First-principles data

Formula	Symmetry	Functional	Result
Ba3In2P4	Pnnm	r²SCAN+rVV10	electrons per atom (filled shells, Ba 5p) 6.0; band centre from the valence band top (filled shells, Ba 5p) -13.03 eV; electrons per atom (filled shells, In 5s) 1.1; band centre from the valence band top (filled shells, In 5s) -5.93 eV; electrons per atom (filled shells, In 5p) 1.9; electrons per atom (filled shells, P 3p) 4.4
Ni5ZnS	P4/mmm	DFT (r2SCAN)	electrons per atom (filled shells, Ni 3d) 8.9; band centre from the Fermi level (filled shells, Ni 3d) -1.98 eV; electrons per atom (filled shells, Zn 3d) 10; band centre from the Fermi level (filled shells, Zn 3d) -7.11 eV; electrons per atom (filled shells, S 3p) 4.6; band centre from the Fermi level (filled shells, S 3p) -7.29 eV